Computed values

We ran r²SCAN on ScRu2GaC [Cmcm, #63] and found that its electric field gradient V_zz at C is -3.24 ×10²¹ V/m² and its C-site field-gradient asymmetry parameter is 0.24.